Calculated properties

Ti2Fe2Rh2InAl (space group P-4m2)
functional: HSE06
lowest optical phonon frequency at Γ (imaginary shown as negative): 150.6 1/cm

TiAlO3 (space group R3m)
functional: SevenNet-0+D3(BJ) (machine-learned potential)
lowest optical phonon frequency at Γ (imaginary shown as negative): -161.3 1/cm